Calculated properties

Task: estimate the rev-vdW-DF2 result for an adatom of N on free-standing monolayer ZrNCl (β) (remark: the same atoms are lower as another defect; not checked against measurements).
Answer: binding energy of the free neutral atom to the sheet (positive if bound) 0.33 eV

Q: What does rev-vdW-DF2 give for Ni_ad on free-standing puckered single-layer GeSe (remark: the same atoms are lower as another defect; not checked against measurements)?
A: The binding energy of the free neutral atom to the sheet (positive if bound) is 3.99 eV.